r2SCAN+rVV10 run on orthorhombic KPd3Te3 (space group Immm, orthorhombic) finished: formation energy from the elements = -0.43 eV/atom
DFT-PBE run on cubic Ag2Te (space group I4132, cubic) finished: formation energy from the elements = 0.18 eV/atom [observed: Ag2Te (monoclinic, P21/c): formation enthalpy = -36 kJ/mol (298 K)]
DFT-r2SCAN run on tetragonal Re2RuAl2 (space group I4/mmm, tetragonal) finished: formation energy from the elements = -0.48 eV/atom
DFT-r2SCAN run on Hf2Rh2Sn (space group P4/mbm), no spin finished: formation energy from the elements = -0.81 eV/atom
HSE06+D3 run on AlO(OH) (space group R3m) finished: formation energy from the elements = -2.43 eV/atom [observed: AlO(OH) (boehmite, Cmcm): formation enthalpy = -986.8 kJ/mol (298 K)]
r2SCAN+D4 run on (CNCl)2(C2Cl6) (space group C2/m) finished: formation energy from the elements = 0.00 eV/atom
DFT-r2SCAN run on tetragonal Eu2SeF2 (space group I4/mmm, tetragonal) finished: formation energy from the elements = -3.34 eV/atom
r2SCAN+rVV10 run on rhombohedral Sc3UZrS5 (space group R3m, rhombohedral) finished: formation energy from the elements = -1.96 eV/atom
DFT-PBE run on orthorhombic Cr3Ir3SiP2 (space group Amm2, orthorhombic) finished: formation energy from the elements = -0.47 eV/atom
DFT-r2SCAN run on rhombohedral NaBS2 (space group R-3c, rhombohedral) finished: formation energy from the elements = -0.91 eV/atom
DFT-r2SCAN run on tetragonal Cs2AsF5 (space group I4mm, tetragonal) finished: formation energy from the elements = -2.67 eV/atom
DFT-r2SCAN run on tetragonal Re9Cu3Al8 (space group I4/mmm, tetragonal) finished: formation energy from the elements = -0.24 eV/atom